| Crystal | System | Theory | Remark | Reaction energy of the ligand's uptake [eV] |
|---|---|---|---|---|
| unmodified (-111) face of monoclinic-phase HfO2 | reaction Hf* + Hhfac(g) → Hf(hfac)* + H* (on O) at a top Hf atom (originally bonded to 6 O), 1.31 nm^2 surface supercell | RPBE//r²SCAN+rVV10 | not checked against measurements | -0.86 |
| five-coordinate site of α-AlF3(01-12) | reaction AlCl* + F* + HCl(g) → AlCl2* + HF(g) at a top Al atom (originally bonded to 5 F), 1.92 nm^2 surface supercell | ωB97M-V//r²SCAN+rVV10 | not checked against measurements; a state may be metastable | 0.47 |
| fluorinated α-Al2O3(0001), with 10.2 F per nm² | reaction Al* + pyridine(g) → Al(py)* (py = pyridine) at a top Al atom (originally bonded to 3 F and 3 O), in a rebuilt form of the surface, 1.37 nm² cell | ωB97M-V//r²SCAN+rVV10 | not checked against measurements; a state may be metastable; the starting site has a lower form; the surface has many rebuilt forms, and lower ones may exist | -2.47 |
| unmodified (-111) face of monoclinic-phase ZrO2 | reaction Zr(hfac)* + Hhfac(g) → Zr(hfac)2* + H* (on O) at a top Zr atom (originally bonded to 6 O), 1.33 nm^2 surface supercell | HSE06-D3(BJ)//r²SCAN+rVV10 | not checked against measurements; a state may be metastable | -2.24 |